Simulation summary

According to HSE06, a palladium-on-nickel substitution in monoclinic YNi$_4$Zn$_8$ in C2/m (site fraction 1/8) has a density of electronic states g(E) within roughly 0.4 eV on either side of the Fermi level of 0.385 states/eV per atom.